Simulation summary

Formula, Space group, Functional, Result
Hg2WO4, C2/c, DFT-r2SCAN, "m*_DOS,e 2.02 m_e; lightest principal electron mass 0.25 m_e; effective electron mass m_n* in the direction of largest mass 3.64 m_e; energy of the next band above the CBM at the same k-point, relative to the CBM 0.36 eV; DOS effective mass m_d* for holes 1.17 m_e; smallest principal effective mass of holes 0.44 m_e"
LaRhSiH, P4/nmm, DFT-PBEsol, ρ(300 K) 40 uOhm cm
Y3AlS6, R3, DFT-r2SCAN, modulus of elasticity in shear 31.1 GPa; Young's modulus E 82.5 GPa
Na8Ni3Ga4, P4/nmm, r2SCAN+rVV10, magnetic moment 0.0 Bohr magnetons per atom
chalcopyrite zinc silicon arsenide, -, "a calculation of effective masses (r2SCAN on HSE06's structure, without spin-orbit coupling)", smallest principal effective mass of holes 0.27 m_e; effective hole mass m_h* along the direction of largest mass 0.41 m_e; VB1–VB2 splitting at the VBM 0.15 eV; minimum CB to CB+1 separation ΔE_min around the CBM 0.16 eV; smallest energy separation to the next band among states near the valence band maximum 0.08 eV
PuPt4Ge12, Im-3, DFT-r2SCAN, largest atomic magnetic moment 5.19 μ_B; saturation magnetization 0.00 T; magnitude of the spin polarization at the Fermi level 0.0 %; energy change from FM to the most stable non-FM ordering -28 meV per magnetic atom
VSeS3, P-1, DFT-HSE06, calculated band-gap energy 2.1 eV
Zn4Ga4Mo3O16, P63mc, DFT-r2SCAN, magnetic moment 0.0 Bohr magnetons per atom